DFT results

* potassium hexafluorophosphate(11$\bar{2}$0) (space group R$\bar{3}$, rhombohedral), 11.0 Å film: HSE12s computed E$_{g}$ 10.45 eV